Calculated properties

cubic perovskite RbPbCl₃ (space group Pm3̄m, No. 221), at 0.5 GPa | r2SCAN meta-GGA | hole mass (harmonic mean over directions) 0.197 m_e
CdZnS₂ (space group Ima2, No. 46), biaxially strained by -3% in the (100) plane | r2SCAN meta-GGA | hole mass (harmonic mean over directions) 0.436 m_e | energy relative to the unstrained cell 14.47 meV/atom | mean in-plane stress, positive in tension -3.271 GPa
Al₇As₄Sb₃ (space group R3m, No. 160), biaxially strained by -3% in the (0001) plane | DFT (PBE) | hole mass (harmonic mean over directions) 0.263 m_e | energy relative to the unstrained cell 20.08 meV/atom | mean in-plane stress, positive in tension -4.219 GPa
YInN₂ (space group R3̄m, No. 166) | DFT-LDA | hole mass (harmonic mean over directions) 0.602 m_e | shear modulus (Hill average) 91.18 GPa | Young's modulus (Hill average) 235.0 GPa | elastic constant C11 349.9 GPa | elastic constant C12 119.3 GPa
Sr2HfTiO6 (space group Pmm2) | DFT (PBEsol) (remark: doubtful) | hole mass (harmonic mean over directions) 1.311 m_e
ScAl₅N₆ (space group C2/m, No. 12), +2% uniaxial deformation along [010], cell otherwise fixed | DFT (PBEsol) | hole mass (harmonic mean over directions) 0.565 m_e | energy relative to the unstrained cell 5.659 meV/atom | uniaxial stress, positive in tension 10.22 GPa
YBiIn₂O₆ (space group P3̄m1, No. 164), +4.5% biaxial (0001) strain at constant perpendicular cell length | DFT (PBEsol) | hole mass (harmonic mean over directions) 1.681 m_e | mean in-plane stress, positive in tension 12.15 GPa
Zr₃Si₃N₈ (space group R3̄m, No. 166) | GLLB-SC | hole mass (harmonic mean over directions) 0.725 m_e
α-Bi2O3 (space group P21/c), -1.5% biaxial strain in the (010) plane | DFT (PBEsol) | hole mass (harmonic mean over directions) 1.236 m_e | energy relative to the unstrained cell 3.613 meV/atom | mean in-plane stress, positive in tension -2.228 GPa
rutile SnO₂ | DFT (PBE) | hole mass (harmonic mean over directions) 1.478 m_e
wolframite NiWO₄, ε_[001] = -1.2%, uniaxial | r2SCAN meta-GGA (remark: doubtful) | hole mass (harmonic mean over directions) 2.274 m_e
In2O3 (space group C2/m), +2% biaxial strain in the (100) plane | r2SCAN+D4 (remark: doubtful) | hole mass (harmonic mean over directions) 2.158 m_e
Ca₅ZnO₆ (space group P6̄m2, No. 187) | r2SCAN meta-GGA | hole mass (harmonic mean over directions) 3.552 m_e
Sn₄SSeTe₂ (space group Pm, No. 6) | DFT (PBE) | hole mass (harmonic mean over directions) 0.290 m_e
Ge2OF5 (space group C2/m) | DFT (PBEsol) (remark: doubtful) | hole mass (harmonic mean over directions) 2.124 m_e
HfWO₅ (space group Pmn2₁, No. 31) | DFT (PBE) (remark: doubtful) | hole mass (harmonic mean over directions) 3.085 m_e